Task: estimate the hybrid DFT (HSE06) result for the (001) monoclinic lanthanum orthotantalate surface (7.6 Å thick).
Answer: ionization energy 6.71 eV

Task: estimate the DFT (r2SCAN) result for a (100)-cut slab of ZnEuSbF (thickness ~8 Å, As replacing the outermost Sb atoms).
Answer: ionization energy 2.56 eV

Task: estimate the DFT-PBEsol result for the (11-20) trigonal Sn<sub>2</sub>Zn<sub>2</sub>SrBa surface (P-3m1, #164) (4.6 Å thick).
Answer: ionization energy 3.12 eV

Q: What does DFT (r2SCAN) give for the (111) surface of Ra2Si (Fm-3m) (9.3 Å film)?
A: The ionization energy is 1.98 eV.

Q: What does DFT (r2SCAN) give for the (010) monoclinic Ga<sub>2</sub>In<sub>2</sub>P<sub>3</sub>As surface (Cm, #8) (10.1 Å thick)?
A: The ionization energy is 5.45 eV.

Q: What does hybrid DFT (HSE06) give for a (001)-cut slab of ZnNi<sub>4</sub>O<sub>5</sub> (around 7 Å thick, {110} surface in the parent cubic setting, substitutional Co on the outermost Ni sites) (remark: doubtful)?
A: The ionization energy is 4.43 eV.

Task: estimate the HISS+SOC result for the (110) orthorhombic rubidium iodate surface (Pmn2<sub>1</sub>, #31) (10.9 Å thick).
Answer: ionization energy 6.97 eV

Task: estimate the DFT (r2SCAN) result for the (100) tetragonal Sr<sub>2</sub>Sb<sub>2</sub>Te surface (I4/mmm, #139) (8.6 Å thick).
Answer: ionization energy 4.37 eV

Q: What does hybrid DFT (HSE06) give for a (100)-oriented ordered Cs0.5Rb0.5SbS2 surface (C2) (7.9 Å thick)?
A: The ionization energy is 4.45 eV.

Q: What does PBEsol+D3 give for the (11-20) rhombohedral Al<sub>3</sub>InP<sub>2</sub>Sb<sub>2</sub> surface (R3m, #160) (8.4 Å thick)?
A: The ionization energy is 5.03 eV.

Q: What does HISS+SOC give for the (110) face of cubic cesium hexafluorotitanate(IV) (Fm-3m, #225) (6.4 Å thick)?
A: The ionization energy is 10.53 eV.

Task: estimate the DFT-PBEsol result for the (010) monoclinic InBi<sub>2</sub>S<sub>4</sub>Cl surface (C2/m, #12) (3.9 Å thick).
Answer: ionization energy 6.54 eV